First-principles data

Formula & Space group & Case & Method & Result \\
\hline
AuAgNa2Se2 & P-6m2, #187 & at the lattice parameters of Na2AgAuTe2 & DFT (LDA) & density of states within about 0.2 eV of the Fermi energy 0.051 states/eV per atom \\
WMoN2 & R-3m & - & MACE-MPA-0 (machine-learned potential) & average volume per atom 10.5 Å3/atom \\